{"formula": "SiC", "sg": "F-43m", "case": "carbon interstitial at the Si-core 90-degree Shockley partial, Burgers vector 1/6⟨112⟩, line along ⟨110⟩, glide plane (111), core structure: glide set, with the double-period reconstruction, one defect per 12.3 Å of line", "xc": "r2SCAN", "remark": "this method missed its lab check in Si", "defect–dislocation interaction energy, attraction counted as positive, Fermi energy 0.52 eV above the valence band edge [eV]": 3.72, "defect–dislocation interaction energy, attraction counted as positive, Fermi energy 1.72 eV above the valence band edge [eV]": 4.28}
{"formula": "GaAs", "sg": "F-43m", "case": "As-site C at the As-core Frank partial dislocation of vacancy character, b = 1/3⟨111⟩, ξ = ⟨110⟩, SF plane (111), best core geometry from the search, supercell length 16.0 Å per defect along the line", "xc": "dielectric-dependent r2SCAN hybrid on r2SCAN geometries", "remark": "the same calculation in r2SCAN missed its lab check in Si; includes the potential of a charged line, which depends on the cell", "dislocation binding energy of the defect with charge -1, positive if attractive [eV]": 0.58}